1. HfZrO4 (HZO) in P21/m, (0 1 0) surface plane, 5.4 Å film: HSE06@PBE valence band maximum below the vacuum level 7.0 eV